Relaxed structures from a DFT study of these cases:
- interstitial O in CoSi2 (Fm-3m)
- a neutral Co vacancy in CoSi2 (Fm-3m)
- O trapped at a vacancy of Co in CoSi2 (Fm-3m)
- a neutral Si vacancy in CoSi2 (Fm-3m)
- O trapped at a vacancy of Si in CoSi2 (Fm-3m)
- O migration by the interstitial mechanism in CoSi2 (Fm-3m)

They can include metastable forms, forms that only their symmetry keeps from distorting, and reference structures, such as a clean host or a free molecule. Many lattices were held, and may come from another functional. Learned potentials proposed many of the starting structures, and made any amorphous part.

A supercell (64 Co, 1 O and 127 Si atoms), relaxed in r2SCAN:
192
Lattice="0 10.6274 10.6274 10.6274 0 10.6274 10.6274 10.6274 0" pbc="T T T"
O 0.211 1.329 1.33
Si 3.99 3.985 1.349
Si 6.642 6.641 1.322
Si 9.286 9.272 1.312
Co 7.99 10.636 2.648
Co 0.079 2.692 2.692
Co 5.335 2.67 2.669
Co 2.672 5.332 2.679
Co 5.32 7.973 2.655
Co 10.62 7.968 2.652
Si 3.991 1.349 3.985
Si 1.33 4.011 4.01
Si 4.002 3.994 3.994
Si 6.655 3.997 3.996
Si 6.648 6.644 3.981
Si 9.302 6.642 3.987
Si 4.003 6.653 3.997
Si 6.653 9.305 3.981
Si 9.301 9.294 3.986
Si 11.95 9.321 3.965
Si 11.996 11.95 4.039
Si 9.285 11.974 4.013
Co 2.672 2.679 5.332
Co 5.329 5.322 5.322
Co 2.664 7.974 5.313
Co 7.975 7.971 5.314
Co 13.273 7.983 5.299
Co 5.321 10.627 5.311
Co 10.619 10.631 5.314
Co 15.928 10.628 5.307
Si 6.642 1.322 6.641
Si 6.648 3.981 6.644
Si 9.302 3.987 6.641
Si 1.341 6.644 6.644
Si 3.989 6.641 6.641
Si 6.659 6.643 6.643
Si 9.299 6.64 6.64
Si 11.961 6.643 6.642
Si 4.003 9.291 6.635
Si 6.649 9.301 6.636
Si 9.302 9.3 6.645
Si 11.952 9.301 6.64
Si 14.604 9.303 6.638
Si 6.642 11.964 6.646
Si 9.293 11.961 6.644
Si 11.958 11.965 6.641
Si 14.615 11.957 6.647
Si 9.298 14.619 6.645
Si 11.95 14.619 6.649
Si 4.003 3.997 6.653
Co 5.32 2.655 7.974
Co 10.62 2.653 7.967
Co 2.664 5.313 7.974
Co 7.975 5.313 7.971
Co 13.273 5.299 7.983
Co 5.33 7.963 7.963
Co 10.631 7.969 7.969
Co 15.925 7.967 7.967
Co 2.672 10.606 7.952
Co 7.973 10.631 7.968
Co 13.279 10.632 7.969
Co 10.625 13.287 7.972
Si 9.286 1.313 9.272
Si 6.653 3.981 9.305
Si 9.302 3.986 9.294
Si 11.951 3.965 9.321
Si 4.003 6.635 9.29
Si 6.649 6.636 9.3
Si 9.302 6.645 9.3
Si 11.952 6.641 9.3
Si 14.604 6.639 9.303
Si 1.331 9.276 9.276
Si 4.001 9.288 9.288
Si 6.656 9.291 9.291
Si 9.297 9.295 9.295
Si 11.959 9.299 9.299
Si 14.604 9.295 9.295
Si 17.262 9.298 9.297
Si 3.989 11.937 9.302
Si 6.646 11.958 9.291
Si 9.301 11.96 9.3
Si 11.951 11.956 9.299
Si 14.614 11.957 9.298
Si 17.269 11.953 9.297
Si 6.635 14.609 9.304
Si 9.292 14.613 9.296
Si 11.959 14.615 9.3
Si 14.617 14.607 9.301
Si 9.297 17.268 9.296
Si 11.947 17.261 9.29
Co 7.991 2.647 10.636
Co 5.321 5.311 10.627
Co 10.62 5.314 10.63
Co 15.928 5.307 10.628
Co 2.672 7.952 10.605
Co 7.973 7.969 10.631
Co 13.279 7.97 10.632
Co 0.077 10.592 10.591
Co 5.334 10.614 10.614
Co 10.625 10.624 10.624
Co 15.935 10.625 10.625
Co 2.673 13.269 10.642
Co 7.969 13.283 10.627
Co 13.284 13.284 10.626
Co 10.624 15.938 10.624
Si 11.996 4.039 11.949
Si 3.989 9.302 11.937
Si 11.95 14.609 11.95
Si 9.292 17.264 11.947
Si 11.958 17.272 11.948
Si 9.285 4.014 11.974
Si 6.642 6.646 11.964
Si 9.293 6.644 11.96
Si 11.958 6.641 11.964
Si 14.615 6.647 11.957
Si 6.646 9.292 11.958
Si 9.301 9.301 11.96
Si 11.952 9.299 11.956
Si 14.614 9.298 11.956
Si 17.269 9.297 11.953
Si 4.016 11.955 11.954
Si 6.637 11.958 11.957
Si 9.296 11.954 11.954
Si 11.953 11.957 11.957
Si 14.604 11.953 11.952
Si 17.225 11.957 11.957
Si 19.807 11.953 11.953
Si 6.645 14.617 11.951
Si 9.299 14.613 11.954
Si 14.615 14.616 11.955
Si 17.269 14.611 11.953
Si 14.615 17.261 11.952
Si 11.994 19.873 11.959
Co 10.625 7.972 13.287
Co 2.674 10.643 13.269
Co 7.969 10.627 13.283
Co 13.284 10.627 13.284
Co 10.625 13.286 13.286
Co 15.935 13.287 13.286
Co 7.974 15.944 13.28
Co 13.279 15.94 13.277
Co 18.594 15.94 13.295
Co 15.927 18.605 13.283
Si 9.298 6.645 14.619
Si 11.951 6.649 14.619
Si 6.635 9.305 14.609
Si 9.292 9.296 14.613
Si 11.959 9.3 14.615
Si 14.617 9.301 14.607
Si 11.95 11.95 14.609
Si 6.645 11.952 14.617
Si 9.299 11.954 14.613
Si 14.615 11.955 14.615
Si 17.268 11.954 14.611
Si 9.296 14.612 14.612
Si 11.959 14.614 14.614
Si 14.603 14.613 14.612
Si 17.263 14.617 14.617
Si 19.958 14.609 14.608
Si 11.951 17.267 14.606
Si 14.603 17.275 14.609
Si 17.256 17.271 14.613
Si 14.593 19.947 14.591
Co 10.625 10.624 15.938
Co 7.974 13.281 15.943
Co 13.28 13.278 15.939
Co 18.593 13.296 15.94
Co 10.63 15.941 15.941
Co 15.924 15.943 15.943
Co 18.586 18.6 15.937
Co 21.251 15.957 15.956
Si 9.297 9.296 17.268
Si 11.947 9.291 17.261
Si 9.293 11.947 17.264
Si 11.958 11.949 17.271
Si 14.615 11.952 17.26
Si 11.951 14.607 17.266
Si 14.603 14.609 17.274
Si 17.256 14.613 17.27
Si 14.592 17.268 17.268
Si 17.26 17.27 17.27
Si 19.905 17.269 17.268
Si 17.257 19.923 17.266
Co 15.927 13.283 18.605
Co 18.586 15.937 18.6
Co 21.248 18.584 18.584
Co 18.593 21.243 18.598
Si 11.994 11.96 19.872
Si 14.593 14.592 19.946
Si 17.257 17.266 19.923
Si 19.957 19.93 19.93
Co 18.593 18.598 21.243
